Within HSE06 on r2SCAN geometries, an ordered alloy with Ga on 1 of 8 Al sites in AlN (P63mc) (wurtzite structure, neutral Al7GaN8 cell of symmetry P3m1, in shear on (10-10) along [-12-10], other stresses relaxed) (remark: on a coarse k-mesh that may miss the band edges) is found to have a band gap (from the highest filled to the lowest empty level, so zero if the guest adds carriers, at r2SCAN's highest stress) of 4.25 eV.
C54 Si₂Ti (a < b < c) was studied in RPBE (remark: not checked against measurements), where its ballistic conductance per area (across the (111) plane) equals 0.629 ×10¹⁵ S/m² and its ballistic conductance per area (mean over all planes) equals 0.609 ×10¹⁵ S/m².
gaseous Ge(SiCl3)Cl3 (name: trichloro(trichlorosilyl)germane) was studied in B2GP-PLYP-D3(BJ)//ωB97X-D3(BJ) (remark: not checked against measurements), where its adiabatic ionization energy equals 9.94 eV, its vertical electron affinity equals 0.34 eV, its adiabatic electron affinity equals 1.77 eV and its anion vertical detachment energy equals 3.61 eV.
Within DD-RSH-CAM, interstitial N in rutile SnO2 (P42/mnm) (remark: a lower state may be missing; this method missed its lab check on levels) is found to have a zero phonon line (electron capture at charge +3) of 2.23 eV, a relaxation energy (electron capture at charge +3) of 1.81 eV, a mean phonon energy (electron capture at charge +3) of 101 meV and a classical barrier to nonradiative capture (electron capture at charge +3) of 0.02 eV.
Within RPBE//r2SCAN+rVV10, the etch step (*C)3SiH + HF(g) + HF(g) → (*C)3SiF + HF(g) + H2(g) (HF replacing H, with a second HF as the proton's relay) on 4H-SiC(0001) with a monolayer of H (one on each outermost Si atom) (A_cell = 0.98 nm²) (remark: not checked against measurements; on the hexagonally stacked one of this polytype's two terraces) is found to have a co-adsorption energy of both molecules before reaction (negative if bound) of -0.16 eV, a reaction energy (from the separated reactants to the separated products) of -1.12 eV, a reaction energy (from the separated reactants to the adsorbed products, before desorption) of -1.20 eV and a desorption energy of both gaseous products of 0.08 eV.
Within HISS, an O vacancy with added 2 H near the interface of amorphous HfO2 on amorphous In2O3 (0.6 Å into the amorphous In2O3 from interface 1) (remark: one site in one model; one charge is only metastable; the glass itself may hold the carrier; the passivant doesn't stay bonded at the defect; includes a wider rearrangement of the stack; the same calculation in HSE06 missed its lab check) is found to have a transition level above valence band of amorphous In2O3 (+4/+2) of 3.82 eV.
the gas-phase ion-pair formation e⁻ + Mo(Me-amd) → Mo⁺ + Me-amd⁻ + e⁻ (Me-amd: N,N'-dimethylacetamidinato) was studied in B2GP-PLYP-D3(BJ)//ωB97X-D3(BJ) (remark: not checked against measurements), where its thermochemical threshold energy at 0 K equals 8.09 eV.
Within DFT-HSE06, an Ag_Cd center in wurtzite CdS (remark: a lower state may be missing; a further charge may be stable) is found to have a highest stable charge of 0.00 e and a lowest stable charge of -1 e.
Within PBEsol on r2SCAN+rVV10 geometries, a slab model of the orthorhombic Pca21 HfO₂ (001) surface (free-standing, 6 cation layers) (polar axis c, 1×2 cell, with 2 × (OH⁻ added on the positive face and H⁺ added on the negative face), doped with 1 Al for Hf and 1 interstitial H per 52 Å² cell, dopants in the outermost cation layer at the polarization's negative face) (remark: not checked against measurements; sensitive to the arrangement of H) is found to have a change on doping in the vacuum-level step (polarization's positive face minus polarization's negative face) of -1.13 eV.
Within LAK on r2SCAN geometries, an In atom (bonded to 6 O; 3.91 Å from the defect) at interstitial H (charge -1; as H on metal; nearest metals In at 1.9 Å, In at 2.1 Å, In at 2.9 Å, In at 3.2 Å and In at 3.7 Å) in amorphous In-Ga-Zn-O (In:Ga:Zn = 3:1:1) (remark: such values missed their lab check, which had only other elements; a learned potential made the glass; usually not the lowest form at this charge; includes a lasting rearrangement of the glass; the sign means little, as η is near 1) is found to have a quadrupole coupling C_Q of ¹¹⁵In of 134 MHz.
MoCl5 adsorbed on a full inhibitor layer of acetylacetone (enol) (bound by Hacac → C5H7O2* + ½ H2; 2.5 per nm²), less one molecule per cell, on bare Ru(0001) (1.57 nm² cell) was studied in transition-state theory on rev-vdW-DF2//r2SCAN+rVV10 (remark: not checked against measurements; with estimated vibrations), where its Arrhenius activation energy of molecular desorption (400 °C) equals 2.57 eV, its log10 of the rate constant of molecular desorption in s⁻¹ (250 °C) equals -6.1, its log10 of the rate constant of molecular desorption in s⁻¹ (400 °C) equals -0.6 and its log10 of the rate constant of molecular desorption in s⁻¹ (550 °C) equals 2.9.
An O atom (bonded to 3 Zn; to 4 Zn without the defect; 3.34 Å from the defect) at an O vacancy holding one H (charge -1; as H on metal; the missing O was bonded to 1 Ga and 2 Zn; nearest metals Zn at 1.6 Å, Zn at 1.7 Å, Zn at 2.1 Å, Zn at 2.2 Å and Zn at 3.3 Å) in amorphous In-Ga-Zn-O (In:Ga:Zn = 1:1:4) was studied in LAK on r2SCAN geometries (remark: such values missed their lab check; a learned potential made the glass; it may ionize in a larger cell; metals trap two of the electrons, and in HSE06 such forms are almost never as stable as charge +1; includes a lasting rearrangement of the glass), where its quadrupole coupling C_Q of ¹⁷O equals 3.97 MHz.
Within DFT-r2SCAN, a single Al self-diffusion hop by the vacancy mechanism in monoclinic AlCu (C2/m) (migration path starting at Al on 2d and ending at Al on 4i, where the closest neighbor is Cu, 2.50 Å away, path vector -0.12a + 0b + -0.5c with β = 125°, length 2.88 Å) (remark: not checked against measurements) is found to have an energy barrier of 0.14 eV and an energy barrier of the reverse jump of 0.78 eV.
perovskite CaTiO3 ((001) film at -2% biaxial strain, space group Pm) was studied in r2SCAN+rVV10 (remark: not checked against measurements), where its share of O in the valence band edge equals 0.94, its share of Ti in the conduction band edge equals 0.93 and its share of O in the conduction band edge equals 0.05.
An O atom (bonded to 1 In, 1 Ga and 1 Zn at 1.81 to 2.04 Å) in amorphous In-Ga-Zn-O (In:Ga:Zn = 2:1:1) (defect-free, melt-quenched sample 5) was studied in LAK on r2SCAN geometries (remark: such values missed their lab check; a learned potential made the glass), where its quadrupole coupling C_Q of ¹⁷O equals 3.77 MHz.
Within ωB97M-V/SMD//B3LYP-D4, the first transition state (TS1) along the pathway by which HF breaks the Si–N bond of Si(CH₃)₃-NHSiH₃ (a cluster representing SiCN) in water (3 further explicit waters, etchant at 1 mol/L, associative path; at this point: Si-F forms) is found to have a Si-N Wiberg bond order (bond to the leaving group) of 0.52, an intrinsic atomic orbital charge on the central Si of 1.49 e, an intrinsic atomic orbital charge on the leaving N of -0.92 e and a Si-F Wiberg bond order (forming bond) of 0.09.